Formula  Space group  Case  Functional  Remark  Result
monoclinic Mo$_2$SSe$_2$Te  Cm  freestanding sheet, 2L  LDA  -  calculated lowest direct band-gap energy E$_{dir}$ 1.228 eV
Zr2Cu2Zn  P4/mbm  neutral Zr vacancy, 30-atom cell, from the pure elements  PBEsol  -  energy of formation 2.74 eV
hafnium disulfide (HfS$_2$)  -  freestanding sheet  SCAN  -  electron affinity 5.08 eV
tetragonal Cu$_7$GaSi$_2$  I4/mmm  Li at the Ga position (Li$_\text{Ga}$), 1 of 5 replaced  r²SCAN  -  energy of substitution 0.17 eV
La4PdSn3  Pmm2  neutral Sn vacancy (site 3 of 3), 32-atom cell, from the pure elements  rev-vdW-DF2  doubtful: it includes the strain energy of another functional's geometry  energy of formation 2.10 eV
delafossite CuInO2  R-3m  P substituting for In, 1 in 7  r²SCAN  -  calculated largest spacing between adjacent energy levels near the Fermi level 1.092 eV; calculated HOMO-LUMO gap 1.092 eV
monoclinic Hf$_3$Cu$_6$Ga$_5$  C2/m  -  r²SCAN+SOC  -  density of electronic states g(E) within roughly 0.4 eV on either side of the Fermi level 0.371 states/eV per atom
hexagonal Sc$_2$CoAl$_3$  P6$_3$/mmc  -  MACE-MPA-0 (machine-learned potential)  -  mean atomic volume 16.6 Å^3/atom